Calculated properties

compound  symmetry  system  theory  remark  result
SiC  P63mc, #186  wurtzite structure, in shear on (0001) along [2-1-10], other stresses relaxed  HSE06 on r²SCAN geometries  the same calculation in r2SCAN missed its lab check  ideal shear strength (estimated at r2SCAN's peak strain) 35.1 GPa
RuSi  Pm-3m  in shear on (001) along [100], other stresses relaxed  r2SCAN meta-GGA  this method missed its lab check; in r2SCAN an instability sets in before the peak  ideal shear strength (first peak of the true stress) 25.0 GPa; ratio of the ideal strength to the shear modulus 0.333